Simulation summary

With HSE06, we obtain for a chemically disordered alloy of MoO0.256S1.744 (R3m) a theoretical bandgap of 1.43 eV.
Calculations on C4H2O4Pb (P21/c) with HSE06 yield a theoretical single-layer band gap of 4.63 eV.
With r2SCAN, we obtain for the (101) surface plane of zirconium titanium arsenide (ZrTiAs) (I4/mmm) (top layer a half layer of Zr, then Ti) an electron work function of 3.44 eV.
Calculations on C on As's site in MgIn2SnAs4 (I-42m) with DD-RSH-CAM yield an E(0/1-) - E_VBM of 0.03 eV and an E_CBM - E(0/1-) of 1.01 eV.
With PBE0, we obtain for Si on Al's site next to a vacancy of Al in alpha-Al2O3 (R-3c) (remark: Si_Al–v_Al(+3) can rearrange into a lower defect; the host may rearrange around Si_Al–v_Al(+3); Si_Al–v_Al can rearrange into a lower defect; v_Al(+2) can rearrange into a lower defect; the host may rearrange around v_Al(+2); v_Al can rearrange into a lower defect) a binding energy Eb (energy released on pairing) for (Si_{Al}-V_{Al})^{•••} formed from Si_{Al}^{•} + V_{Al}^{••} of -0.42 eV.
With r2SCAN, we obtain for the (100) surface plane of yttrium indium oxide (Y6In2O) (Fm-3m) (top layer Y4O, then Y2In2) an electron work function of 3.26 eV.
With r2SCAN, we obtain for a random alloy of Ru0.5Ir0.5O2 (P42/mnm) an average volume per atom of 10.5 A^3/atom.
With r2SCAN, we obtain for the (10-11) surface plane of strontium aluminum silicide (SrAlSi) (P-6m2) (top layer Si, then Sr) an electron work function of 3.61 eV.
With r²SCAN with HSE06 band edges, we obtain for F on Se's site in Cu2CdSiSe3S (Cm) (site 2a at 0.64 0 0.22, in the growth that favours it most) a formation energy for EF in the middle of the band gap of 1.41 eV.
With HSE06, we obtain for the (110) surface of C12H16CaK2N12O16 (C2/m) (ending in 2 H over 2 O, from the bulk band edges) an ionization potential (IP) of 7.49 eV.
With DD-RSH-CAM, we obtain for Mo_{i} in zinc telluride (F-43m) an E(3+/2+) - E_VBM of 0.43 eV, an E_CBM - E(3+/2+) of 2.37 eV, an E(2+/1+) - E_VBM of 1.06 eV, an E_CBM - E(2+/1+) of 1.75 eV, an E(1+/0) - E_VBM of 1.72 eV and an E_CBM - E(1+/0) of 1.08 eV.
With r²SCAN with HSE06 band edges, we obtain for B_{i} in γ-BiBO (remark: further charges may be stable) an E(3+/1+) - E_VBM of 3.55 eV.